r2SCAN+rVV10 with HSE06 band edges predicts that R-3m RbHoS2(10-14) on R3m InGaZnO4(11-20) (remark: 4f levels left out) has a valence offset (film less substrate) of 1.08 eV and a conduction offset (film less substrate) of 1.25 eV.
r2SCAN+rVV10 with HSE06 band edges predicts that the cubic ZnTe (110)/orthorhombic PbZrO3 (100) interface, lattice match 2 has a valence offset (film less substrate) of 0.936 eV and a conduction offset (film less substrate) of -0.563 eV.